Q: What does PET-OMAD-S (machine-learned potential) give for Ru₄CuAg₃ (R3̄m, #166)?
A: The VRH shear modulus G is 66.48 GPa, the modulus of elasticity (Hill average) is 180.3 GPa, the elastic stiffness c11 is 339.6 GPa, the elastic stiffness c12 is 216.2 GPa, the elastic stiffness c13 is 118.4 GPa and the elastic stiffness c33 is 314.8 GPa.

Q: What does GGA-PBE give for the (110) surface of LiAg2Ge (Fm-3m) (9.1 Å film)?
A: The work function is 4.20 eV.

Task: estimate the HSEsol result for ZnHgSTe (Pmm2, #25).
Answer: computed largest spacing between adjacent energy levels near the Fermi level 0.504 eV and computed energy gap between occupied and unoccupied states 0.504 eV

Q: What does PET-OMat-S (machine-learned potential) give for a (101̄0)-oriented surface of Ir₂AlSi₂ (P3̄m1, #164) (7.1 Å film)?
A: The E_surf is 1.64 J/m2.

Task: estimate the GGA-PBE result for a (112̄0)-oriented surface of MnZnOTe (P3m1, #156) (5.9 Å film).
Answer: VBM depth below vacuum 4.81 eV

Task: estimate the GGA-PBE result for ordered In₀.₂₅Al₀.₇₅As (R3m, #160).
Answer: computed largest spacing between adjacent energy levels near the Fermi level 0.772 eV and computed energy gap between occupied and unoccupied states 0.772 eV

Q: What does rev-vdW-DF2 give for I substituting for S in WMo3S2Te6 (P-6m2) (1 in 6)?
A: The substitution energy is 1.04 eV.

Q: What does r²SCAN+D3(BJ) give for a phosphorus dopant on a sulfur site (P_S) (next to 3 W) in TaWS₂Se₂ (P3m1, #156) (1 in 8)?
A: The lattice constant a is 3.327 Å, the c-axis length is 12.53 Å, the mean dopant-site bond length (CN = 3) is 2.409 Å and the volumetric strain based on volume per atom is 0.173 %.

Task: estimate the DFT-LDA result for a (111)-oriented surface of Cs₂TeCl₆ (Fm3̄m, #225) (11.6 Å film).
Answer: E_surf 0.12 J/m2

Q: What does GGA-PBE give for HfZrCN (R3m, #160)?
A: The lattice constant a is 3.271 Å and the c-axis length is 16.04 Å.

Q: What does GGA-PBEsol give for the (11-20) surface of MoP (P-6m2) (11.2 Å film)?
A: The E_surf is 2.71 J/m2.

Q: What does GGA-PBE give for a (112̄0)-oriented surface of ordered PbS₀.₅Se₀.₅ (R3̄m, #166) (8.6 Å film)?
A: The CBM depth below vacuum is 3.43 eV.